First-principles data

Ti2SiGeN4O2 (space group P1) was studied in HSE06 hybrid DFT (remark: doubtful: it includes the strain energy of another functional's geometry), where its energy of mixing ΔE_mix (reference states: TiGeN2O and TiSiN2O, both in space group Cc) equals 2.315 meV per atom.